Relaxed structures from a DFT study of Mg on Si's site next to P on Si's site in SiC (P63mc)

They can include metastable forms and reference structures, such as a clean host or a free molecule. Learned potentials proposed many of the starting structures, and made any amorphous part.

A periodic cell (C200MgPSi198, charge -1), relaxed in HSE06:
400
Lattice="15.3638 0 0 -7.6819 13.3055 0 0 0 20.1123" pbc="T T T"
Si 0.001 0.001 -0.002
Si 3.073 0 -0.002
Si 6.144 0 -0.001
Si 9.219 0.001 -0.001
Si -1.537 2.662 0
Si 1.536 2.661 -0.001
Si 4.609 2.661 -0.001
Si 7.682 2.662 0
Si 10.755 2.662 -0.001
Si -3.073 5.322 -0.001
Si -0.001 5.322 -0.001
Si 6.146 5.323 -0.001
Si 9.218 5.322 -0.001
Si -4.609 7.983 0
Si -1.537 7.983 0
Si 1.536 7.983 -0.002
Si -6.145 10.645 -0.002
Si -3.074 10.645 -0.001
Si -0.001 10.644 -0.002
C 0 0 1.884
C 3.073 0 1.883
C 6.145 0 1.884
C 9.219 0.001 1.883
C 12.29 0 1.883
C -1.537 2.661 1.886
C 1.536 2.661 1.885
C 4.608 2.661 1.884
C 7.682 2.662 1.885
C 10.755 2.661 1.885
C -3.073 5.323 1.886
C -0.001 5.323 1.884
C 3.072 5.324 1.882
C 6.146 5.323 1.884
C 9.218 5.323 1.885
C -4.61 7.983 1.885
C -1.537 7.983 1.885
C 1.536 7.984 1.884
C 4.609 7.984 1.884
C 7.681 7.983 1.883
C -6.146 10.644 1.884
C -3.073 10.645 1.884
C 0 10.644 1.883
C 3.073 10.644 1.884
C 6.144 10.644 1.881
Si 0 1.774 2.515
Si 3.073 1.772 2.518
Si 6.145 1.774 2.515
Si 9.218 1.774 2.515
Si 12.291 1.774 2.515
Si -1.536 4.435 2.516
Si 1.536 4.436 2.512
Si 4.608 4.436 2.512
Si 7.681 4.435 2.515
Si 10.754 4.435 2.516
Si -3.074 7.097 2.516
Si -0.001 7.097 2.515
Si 3.072 7.097 2.514
Si 6.145 7.096 2.514
Si 9.218 7.096 2.515
Si -4.609 9.757 2.513
Si -1.537 9.758 2.514
Si 1.536 9.758 2.514
Si 4.609 9.758 2.514
Si 7.68 9.757 2.51
Si -6.144 12.42 2.515
Si -3.075 12.42 2.517
Si 0 12.418 2.512
Si 3.072 12.419 2.514
Si 6.145 12.418 2.511
C -0.001 1.773 4.405
C 3.072 1.772 4.406
C 6.146 1.775 4.402
C 9.218 1.774 4.406
C 12.291 1.774 4.406
C -1.537 4.435 4.407
C 1.536 4.439 4.399
C 4.609 4.44 4.399
C 7.681 4.435 4.406
C 10.754 4.435 4.407
C -3.075 7.097 4.409
C -0.001 7.097 4.405
C 3.072 7.098 4.404
C 6.145 7.097 4.405
C 9.217 7.097 4.407
C -4.61 9.756 4.403
C -1.536 9.758 4.404
C 1.536 9.758 4.405
C 4.608 9.758 4.406
C 7.678 9.755 4.399
C -6.145 12.419 4.404
C -3.075 12.419 4.406
C 0.003 12.417 4.398
C 3.072 12.418 4.403
C 6.142 12.416 4.399
Si 9.217 -0.001 5.028
Si 12.29 -0.001 5.027
Si -1.534 2.659 5.032
Si 1.538 2.665 5.026
Si 4.608 2.665 5.026
Si 7.679 2.659 5.031
Si 10.754 2.66 5.03
Si -3.073 5.322 5.03
Si 0.001 5.323 5.028
Si 3.072 5.323 5.027
Si 6.143 5.322 5.028
Si 9.217 5.321 5.029
Si -4.611 7.986 5.031
Si -1.536 7.985 5.029
Si 1.536 7.984 5.028
Si 4.608 7.984 5.027
Si 7.681 7.984 5.027
Si -3.072 10.647 5.029
Si -0.001 10.646 5.028
Si 3.072 10.645 5.028
Si 6.145 10.645 5.026
Si 9.214 10.644 5.014
Si -1.534 13.304 5.025
Si 7.679 13.302 5.025
Si 3.073 0 5.051
C 9.22 -0.001 6.91
C 12.29 -0.001 6.91
C -1.535 2.659 6.917
C 1.537 2.673 6.895
C 4.609 2.673 6.894
C 7.681 2.661 6.915
C 10.755 2.66 6.914
C -3.074 5.323 6.916
C -0.001 5.325 6.911
C 3.072 5.326 6.911
C 6.146 5.326 6.911
C 9.217 5.322 6.914
C -1.537 7.984 6.912
C 1.535 7.985 6.913
C 4.608 7.984 6.912
C 7.681 7.984 6.917
C 10.751 7.987 6.923
C -3.073 10.642 6.908
C -0.001 10.645 6.913
C 3.073 10.645 6.913
C 6.146 10.644 6.917
C 9.208 10.637 6.888
C -4.61 13.303 6.939
C -1.527 13.3 6.894
C 7.674 13.295 6.901
Si 7.68 0.883 7.549
Si 10.754 0.884 7.543
Si 13.829 0.881 7.548
Si 0.005 3.549 7.549
Si 3.073 3.544 7.54
Si 6.141 3.549 7.548
Si 9.216 3.545 7.544
Si 12.293 3.546 7.545
Si -1.535 6.21 7.544
Si 1.536 6.209 7.543
Si 4.607 6.208 7.542
Si 7.68 6.209 7.541
Si 10.753 6.209 7.543
Si -3.069 8.873 7.549
Si -0.001 8.872 7.543
Si 3.071 8.871 7.542
Si 6.142 8.869 7.542
Si 9.213 8.88 7.534
Si -4.624 11.508 7.547
Si -1.543 11.538 7.54
Si 1.534 11.533 7.542
Si 4.609 11.533 7.541
Si 7.693 11.529 7.526
Si 1.515 0.904 7.558
Si 4.634 0.902 7.557
C 7.72 0.882 9.438
C 10.758 0.885 9.434
C 13.8 0.867 9.437
C 1.371 0.987 9.363
C 4.781 0.985 9.362
C 12.29 3.548 9.435
C -0.014 3.582 9.437
C 3.074 3.55 9.429
C 6.163 3.586 9.437
C 9.222 3.551 9.435
C -1.538 6.212 9.434
C 1.536 6.214 9.434
C 4.609 6.214 9.434
C 7.689 6.221 9.433
C 10.747 6.216 9.434
C -3.055 8.845 9.439
C 0 8.872 9.435
C 3.072 8.872 9.434
C 6.139 8.867 9.435
C -4.671 11.307 9.389
C -1.556 11.534 9.431
C 1.538 11.53 9.434
C 4.621 11.529 9.433
C 7.741 11.493 9.449
C 9.189 8.898 9.461
Si 0.013 0.031 10.047
Mg 3.077 0.014 10.03
Si 6.149 0.027 10.041
Si 1.519 2.658 10.039
Si 4.63 2.656 10.038
P -6.125 10.623 10.035
Si 9.229 0.001 10.057
Si 12.283 0 10.058
Si -1.53 2.657 10.05
Si 7.68 2.66 10.051
Si 10.756 2.659 10.054
Si -3.071 5.324 10.054
Si -0.005 5.331 10.056
Si 3.072 5.314 10.052
Si 6.151 5.333 10.056
Si 9.217 5.321 10.055
Si -4.598 7.985 10.06
Si -1.529 7.975 10.057
Si 1.535 7.984 10.055
Si 4.601 7.98 10.056
Si 7.661 7.975 10.065
Si -3.091 10.622 10.053
Si 3.074 10.643 10.054
Si 6.151 10.634 10.06
Si -0.013 10.65 10.052
C 6.148 0 11.942
C -1.535 2.659 11.941
C 1.538 2.662 11.941
C 4.61 2.663 11.94
C 7.682 2.661 11.942
C 10.755 2.66 11.942
C -3.073 5.322 11.941
C 0 5.326 11.944
C 3.073 5.323 11.941
C 6.146 5.327 11.944
C 9.218 5.322 11.942
C -4.609 7.982 11.942
C -1.534 7.983 11.945
C 1.536 7.985 11.942
C 4.608 7.984 11.943
C 7.677 7.98 11.945
C -6.144 10.64 11.869
C -3.072 10.646 11.942
C -0.001 10.646 11.941
C 3.074 10.645 11.942
C 6.146 10.644 11.941
C -7.681 13.304 11.94
C 1.54 13.304 11.945
C 4.607 13.303 11.944
C 3.078 0.001 12.12
Si 0.01 1.774 12.566
Si 3.075 1.758 12.582
Si 6.138 1.771 12.566
Si 9.216 1.773 12.568
Si 12.294 1.773 12.568
Si -1.533 4.433 12.566
Si 1.537 4.428 12.566
Si 4.608 4.427 12.566
Si 7.679 4.432 12.568
Si 10.755 4.433 12.568
Si -3.068 7.095 12.569
Si 0.001 7.096 12.572
Si 3.071 7.093 12.569
Si 6.14 7.093 12.574
Si 9.218 7.093 12.569
Si -4.596 9.758 12.558
Si -1.538 9.761 12.568
Si 1.534 9.759 12.568
Si 4.607 9.757 12.57
Si 7.677 9.754 12.557
Si -6.124 12.444 12.571
Si -3.085 12.433 12.585
Si -0.006 12.424 12.567
Si 3.072 12.419 12.573
Si 6.151 12.425 12.567
C 7.687 9.758 14.449
C 0.002 1.772 14.464
C 3.073 1.796 14.487
C 6.144 1.774 14.466
C 9.219 1.774 14.463
C 12.292 1.774 14.462
C -1.536 4.435 14.461
C 1.535 4.438 14.463
C 4.611 4.439 14.463
C 7.682 4.435 14.462
C 10.755 4.435 14.461
C -3.073 7.097 14.462
C 0 7.097 14.465
C 3.072 7.097 14.463
C 6.145 7.098 14.465
C 9.218 7.095 14.46
C -4.616 9.762 14.453
C -1.535 9.755 14.463
C 1.537 9.758 14.462
C 4.61 9.757 14.462
C -6.165 12.399 14.473
C -3.051 12.407 14.487
C 0.004 12.418 14.464
C 3.073 12.418 14.465
C 6.142 12.418 14.461
Si 3.074 0 15.058
Si 9.218 0 15.082
Si 12.291 0 15.082
Si -1.533 2.659 15.081
Si 1.539 2.665 15.089
Si 4.608 2.664 15.089
Si 7.679 2.659 15.082
Si 10.755 2.66 15.081
Si -3.072 5.321 15.081
Si 0.001 5.322 15.082
Si 3.073 5.321 15.081
Si 6.144 5.321 15.082
Si 9.218 5.32 15.081
Si -4.61 7.986 15.078
Si -1.535 7.984 15.082
Si 1.536 7.984 15.082
Si 4.608 7.983 15.083
Si 7.683 7.983 15.078
Si -3.069 10.647 15.086
Si 0 10.646 15.081
Si 3.072 10.645 15.082
Si 6.147 10.647 15.077
Si 9.215 10.645 15.089
Si -1.533 13.304 15.089
Si 7.68 13.301 15.085
C 3.071 -0.001 16.962
C 6.149 0.002 16.977
C 9.219 0.001 16.971
C 12.291 0.001 16.969
C 15.362 0.001 16.973
C -1.537 2.662 16.97
C 1.533 2.664 16.977
C 4.613 2.664 16.977
C 7.683 2.662 16.971
C 10.755 2.662 16.969
C -3.073 5.322 16.969
C -0.001 5.322 16.97
C 3.073 5.322 16.97
C 6.146 5.323 16.97
C 9.219 5.323 16.968
C -4.609 7.984 16.967
C -1.537 7.983 16.97
C 1.536 7.984 16.97
C 4.609 7.984 16.969
C 7.683 7.985 16.966
C -3.074 10.639 16.974
C 0 10.644 16.97
C 3.073 10.644 16.969
C 6.147 10.644 16.965
C 9.218 10.64 16.974
Si 1.538 0.887 17.595
Si 4.607 0.886 17.595
Si 7.682 0.888 17.601
Si 10.755 0.887 17.597
Si 13.828 0.888 17.599
Si -0.001 3.548 17.601
Si 3.073 3.547 17.599
Si 6.146 3.548 17.601
Si 9.218 3.548 17.597
Si 12.291 3.548 17.597
Si -1.536 6.209 17.598
Si 1.536 6.209 17.597
Si 4.609 6.209 17.597
Si 7.682 6.209 17.596
Si 10.755 6.209 17.596
Si -3.073 8.869 17.6
Si -0.001 8.87 17.597
Si 3.072 8.87 17.598
Si 6.146 8.87 17.595
Si 9.219 8.87 17.599
Si -4.609 11.534 17.595
Si -1.538 11.532 17.598
Si 1.536 11.532 17.597
Si 4.61 11.532 17.595
Si 7.683 11.532 17.597
C 1.536 0.887 19.489
C 4.608 0.887 19.489
C 7.683 0.888 19.492
C 10.755 0.888 19.489
C 13.827 0.888 19.491
C -0.002 3.549 19.493
C 3.072 3.549 19.491
C 6.147 3.549 19.492
C 9.219 3.549 19.49
C 12.291 3.549 19.49
C -1.537 6.209 19.49
C 1.536 6.21 19.489
C 4.609 6.21 19.489
C 7.682 6.21 19.488
C 10.755 6.209 19.489
C -3.074 8.869 19.492
C -0.001 8.87 19.49
C 3.073 8.87 19.49
C 6.146 8.87 19.488
C 9.218 8.869 19.491
C -4.61 11.531 19.489
C -1.537 11.531 19.49
C 1.536 11.532 19.489
C 4.609 11.532 19.488
C 7.681 11.531 19.489
Si 12.291 0.001 20.11
Si 3.072 5.322 20.11
Si 4.609 7.983 20.11
Si 7.682 7.983 20.11
Si 3.073 10.645 20.11
Si 6.145 10.644 20.109

A periodic cell (C200MgPSi198, charge +1, net moment 2 μB), relaxed in DD-r2SCAN (15.1% exact exchange):
400
Lattice="15.3472 0 0 -7.6736 13.291 0 0 0 20.0951" pbc="T T T"
Si 6.139 0 -0.001
Si 9.209 0.001 -0.001
Si -1.536 2.659 -0.002
Si 4.603 2.658 -0.002
Si 7.674 2.659 -0.001
Si -3.07 5.317 -0.001
Si -0.001 5.316 -0.001
Si 6.139 5.317 -0.002
Si 9.208 5.317 -0.001
Si -4.605 7.974 -0.001
Si -1.535 7.974 -0.001
Si 1.534 7.974 -0.001
Si -3.07 10.633 -0.001
Si 0 10.632 -0.002
Si 3.069 10.633 -0.002
C -0.001 0 1.883
C 3.068 0.001 1.883
C 6.138 0 1.884
C 9.208 0.001 1.883
C 12.276 0.001 1.881
C 1.534 2.659 1.883
C 4.603 2.659 1.884
C 7.673 2.659 1.883
C 10.742 2.659 1.883
C 13.81 2.659 1.883
C -3.071 5.317 1.884
C -0.002 5.317 1.884
C 3.068 5.317 1.882
C 6.138 5.317 1.882
C 9.207 5.317 1.883
C -4.605 7.975 1.884
C -1.536 7.974 1.883
C 1.534 7.975 1.883
C 4.603 7.975 1.883
C 7.672 7.975 1.882
C -6.141 10.634 1.883
C -3.071 10.634 1.885
C 0 10.633 1.882
C 3.069 10.633 1.883
C 6.137 10.633 1.88
Si -0.002 1.774 2.507
Si 3.068 1.772 2.509
Si 6.139 1.773 2.508
Si 9.208 1.773 2.51
Si 12.276 1.773 2.509
Si -1.536 4.431 2.511
Si 1.534 4.432 2.508
Si 4.603 4.433 2.507
Si 7.673 4.431 2.51
Si 10.742 4.431 2.51
Si -3.071 7.089 2.51
Si -0.001 7.089 2.51
Si 3.068 7.089 2.51
Si 6.137 7.089 2.508
Si 9.207 7.089 2.51
Si -4.606 9.746 2.508
Si -1.534 9.746 2.507
Si 1.534 9.746 2.509
Si 4.603 9.747 2.509
Si 7.67 9.747 2.506
Si -6.139 12.406 2.507
Si -3.072 12.407 2.509
Si 0.001 12.404 2.507
Si 3.069 12.405 2.509
Si 6.135 12.404 2.504
C -0.003 1.774 4.398
C 3.067 1.772 4.405
C 6.138 1.773 4.399
C 9.207 1.772 4.401
C 12.276 1.772 4.402
C -1.537 4.43 4.404
C 1.533 4.432 4.399
C 4.602 4.435 4.397
C 7.672 4.431 4.401
C 10.741 4.431 4.402
C -3.071 7.089 4.403
C -0.001 7.089 4.401
C 3.068 7.089 4.402
C 6.137 7.09 4.4
C 9.206 7.09 4.402
C -4.607 9.748 4.401
C -1.533 9.746 4.397
C 1.534 9.746 4.401
C 4.602 9.747 4.402
C 7.668 9.746 4.397
C -6.14 12.407 4.403
C -3.073 12.407 4.405
C 0.002 12.403 4.397
C 3.068 12.405 4.401
C 6.133 12.403 4.394
Si 3.066 0.003 5.025
Si 6.143 -0.001 5.008
Si 9.208 0 5.018
Si 12.275 0 5.017
Si 15.338 0 5.001
Si 1.531 2.663 5.016
Si 4.603 2.665 5.008
Si 7.673 2.659 5.019
Si 10.74 2.659 5.02
Si 13.81 2.658 5.02
Si -0.002 5.318 5.02
Si 3.067 5.318 5.02
Si 6.137 5.318 5.018
Si 9.206 5.317 5.02
Si 12.275 5.317 5.021
Si -1.535 7.974 5.019
Si 1.533 7.974 5.02
Si 4.602 7.974 5.02
Si 7.67 7.974 5.017
Si 10.741 7.975 5.02
Si -3.066 10.631 5.009
Si 0.001 10.632 5.018
Si 3.068 10.632 5.02
Si 6.135 10.633 5.017
Si 9.201 10.631 5.008
C 3.058 0.007 6.947
C 9.209 -0.001 6.905
C 12.274 0 6.909
C 1.528 2.664 6.9
C 4.603 2.671 6.891
C 7.672 2.659 6.907
C 10.74 2.659 6.907
C 13.81 2.655 6.914
C -0.003 5.319 6.905
C 3.067 5.316 6.907
C 6.137 5.32 6.904
C 9.206 5.318 6.907
C 12.275 5.317 6.908
C -1.535 7.975 6.905
C 1.534 7.975 6.906
C 4.603 7.975 6.907
C 7.669 7.975 6.904
C 10.74 7.978 6.908
C -3.061 10.628 6.892
C 0.001 10.632 6.906
C 3.067 10.632 6.906
C 6.136 10.635 6.911
C 9.193 10.632 6.897
C -1.525 13.286 6.892
C 7.656 13.287 6.879
Si 1.482 0.899 7.529
Si 4.629 0.903 7.495
Si 7.679 0.887 7.53
Si 10.74 0.888 7.531
Si 13.808 0.881 7.521
Si 3.064 3.543 7.528
Si 9.206 3.547 7.534
Si 12.273 3.545 7.533
Si -0.005 3.552 7.536
Si 6.14 3.551 7.529
Si -1.537 6.204 7.533
Si 1.532 6.203 7.534
Si 4.602 6.203 7.533
Si 7.671 6.204 7.532
Si 10.74 6.203 7.534
Si -3.068 8.857 7.531
Si 0 8.859 7.534
Si 3.067 8.86 7.534
Si 6.136 8.861 7.532
Si 9.201 8.858 7.528
Si -4.605 11.493 7.496
Si -1.531 11.517 7.529
Si 1.534 11.518 7.534
Si 4.597 11.518 7.533
Si 7.666 11.532 7.512
C 4.833 1.011 9.346
C -4.596 11.272 9.347
C 1.311 0.943 9.373
C 7.702 0.89 9.424
C 10.749 0.89 9.423
C 13.818 0.852 9.448
C 3.055 3.526 9.422
C 9.209 3.548 9.425
C 12.276 3.537 9.424
C -0.019 3.573 9.427
C 6.152 3.565 9.422
C -1.541 6.206 9.424
C 1.532 6.203 9.425
C 4.6 6.203 9.426
C 7.673 6.207 9.424
C 10.739 6.204 9.425
C -3.062 8.843 9.424
C 0.003 8.859 9.426
C 3.068 8.86 9.425
C 6.141 8.874 9.425
C 9.188 8.856 9.422
C -1.527 11.517 9.426
C 1.537 11.518 9.426
C 4.595 11.518 9.426
C 7.664 11.592 9.44
Mg 3.057 0.02 9.999
P 15.325 0.03 10.03
Si 1.495 2.667 10.048
Si 10.74 2.66 10.05
Si -3.071 5.318 10.048
Si 3.062 5.314 10.048
Si 9.206 5.319 10.049
Si 1.536 7.973 10.049
Si 4.6 7.978 10.049
Si 10.74 7.975 10.05
Si -1.535 2.672 10.053
Si 4.611 2.702 10.068
Si 7.679 2.663 10.051
Si -0.007 5.332 10.051
Si 6.138 5.332 10.053
Si -1.525 7.968 10.054
Si 7.66 7.971 10.054
Si -3.029 10.606 10.072
Si 0.01 10.626 10.052
Si 3.064 10.626 10.05
Si 6.118 10.639 10.055
Si 9.184 10.618 10.072
Si -1.485 13.275 10.072
Si 1.549 13.285 10.053
Si 4.581 13.277 10.059
C -0.001 0.005 11.857
C 9.213 -0.001 11.934
C 12.273 0 11.933
C 1.536 2.656 11.929
C 4.607 2.663 11.939
C 7.674 2.659 11.932
C 10.742 2.659 11.931
C 13.81 2.66 11.93
C -3.071 5.317 11.93
C -0.001 5.318 11.933
C 3.069 5.315 11.931
C 6.139 5.32 11.934
C 9.207 5.318 11.931
C -4.606 7.977 11.931
C -1.532 7.973 11.934
C 1.536 7.973 11.932
C 4.604 7.975 11.931
C 7.671 7.976 11.933
C -3.061 10.63 11.943
C 0.004 10.631 11.935
C 3.069 10.632 11.933
C 6.138 10.634 11.93
C 9.206 10.633 11.937
C -1.524 13.288 11.943
C -4.579 13.284 12.082
Si 0.001 1.788 12.552
Si 3.075 1.767 12.574
Si 6.143 1.773 12.567
Si 9.209 1.773 12.564
Si 12.273 1.775 12.563
Si -1.536 4.436 12.563
Si 1.535 4.431 12.562
Si 4.605 4.435 12.569
Si 7.674 4.432 12.563
Si 10.742 4.432 12.562
Si -3.069 7.089 12.562
Si 0.002 7.088 12.566
Si 3.069 7.088 12.562
Si 6.137 7.089 12.566
Si 9.207 7.089 12.563
Si -4.599 9.745 12.567
Si -1.527 9.742 12.572
Si 1.536 9.744 12.565
Si 4.6 9.744 12.564
Si 7.671 9.744 12.568
Si -6.115 12.406 12.559
Si -3.061 12.404 12.59
Si 0.008 12.402 12.572
Si 3.067 12.401 12.568
Si 6.128 12.401 12.551
C 0.001 1.765 14.438
C 12.277 1.773 14.448
C -1.535 4.43 14.449
C 1.534 4.431 14.45
C 10.743 4.431 14.45
C 6.145 12.409 14.436
C 3.072 1.785 14.466
C 6.139 1.771 14.455
C 9.209 1.772 14.451
C 4.606 4.433 14.454
C 7.674 4.431 14.451
C -3.069 7.089 14.45
C 0.001 7.088 14.453
C 3.07 7.088 14.45
C 6.139 7.089 14.452
C 9.209 7.09 14.45
C -4.603 9.75 14.453
C -1.531 9.743 14.457
C 1.537 9.746 14.453
C 4.605 9.748 14.45
C 7.673 9.745 14.451
C -6.154 12.404 14.451
C -3.052 12.396 14.478
C 0.006 12.403 14.457
C 3.072 12.404 14.453
Si -0.001 0 15.075
Si 3.073 0.001 15.064
Si 9.211 0.001 15.076
Si 12.279 0.002 15.069
Si -1.535 2.658 15.069
Si 1.536 2.66 15.074
Si 4.606 2.662 15.079
Si 7.674 2.659 15.075
Si 10.742 2.66 15.073
Si -3.07 5.317 15.073
Si 0 5.316 15.073
Si 3.069 5.317 15.074
Si 6.14 5.317 15.075
Si 9.208 5.317 15.073
Si -4.604 7.975 15.074
Si -1.533 7.973 15.076
Si 1.536 7.974 15.075
Si 4.604 7.974 15.074
Si 7.674 7.973 15.074
Si -3.063 10.63 15.084
Si 0.003 10.631 15.078
Si 3.07 10.632 15.075
Si 6.14 10.633 15.07
Si 9.206 10.633 15.074
Si -1.528 13.289 15.084
C -0.001 0.001 16.955
C 3.069 -0.001 16.952
C 6.143 0.001 16.964
C 9.21 0.001 16.958
C 12.28 0 16.952
C -1.534 2.658 16.952
C 1.532 2.658 16.956
C 4.606 2.659 16.96
C 7.675 2.659 16.957
C 10.744 2.659 16.954
C -3.069 5.317 16.955
C 0 5.316 16.956
C 3.069 5.316 16.956
C 6.139 5.317 16.957
C 9.209 5.317 16.955
C -4.604 7.975 16.956
C -1.535 7.973 16.958
C 1.535 7.974 16.956
C 4.604 7.975 16.955
C 7.674 7.975 16.955
C -6.139 10.633 16.956
C -3.068 10.629 16.964
C 0.001 10.632 16.959
C 3.07 10.633 16.956
C 6.139 10.635 16.952
Si 1.536 0.886 17.583
Si 4.604 0.886 17.584
Si 7.676 0.888 17.588
Si 10.744 0.887 17.583
Si 13.812 0.887 17.584
Si -0.001 3.545 17.585
Si 3.069 3.544 17.584
Si 6.14 3.545 17.587
Si 9.209 3.545 17.584
Si 12.278 3.545 17.582
Si -1.535 6.202 17.585
Si 1.534 6.202 17.585
Si 4.604 6.203 17.584
Si 7.674 6.203 17.585
Si 10.743 6.202 17.584
Si -3.069 8.859 17.588
Si 0 8.86 17.586
Si 3.069 8.861 17.585
Si 6.139 8.861 17.582
Si 9.209 8.861 17.584
Si -4.603 11.519 17.584
Si -1.534 11.519 17.588
Si 1.535 11.519 17.586
Si 4.604 11.52 17.583
Si 7.674 11.52 17.583
C 1.534 0.886 19.473
C 4.603 0.886 19.474
C 7.674 0.887 19.477
C 10.743 0.887 19.472
C 13.812 0.887 19.473
C -0.001 3.544 19.474
C 3.068 3.544 19.473
C 6.139 3.545 19.476
C 9.209 3.545 19.474
C 12.278 3.545 19.472
C -1.535 6.202 19.474
C 1.534 6.203 19.474
C 4.604 6.203 19.473
C 7.674 6.203 19.473
C 10.743 6.203 19.474
C -3.07 8.86 19.477
C 0 8.86 19.475
C 3.069 8.861 19.474
C 6.138 8.861 19.472
C 9.208 8.861 19.474
C -4.605 11.519 19.474
C -1.535 11.519 19.477
C 1.535 11.519 19.474
C 4.604 11.52 19.472
C 7.673 11.519 19.472
Si -0.001 0.001 20.092
Si 3.069 0 20.092
Si 12.277 0.001 20.092
Si 1.534 2.659 20.093
Si 10.743 2.659 20.093
Si 3.068 5.317 20.093
Si 4.603 7.975 20.093
Si 7.673 7.975 20.092
Si -6.139 10.633 20.093
Si 6.138 10.633 20.091
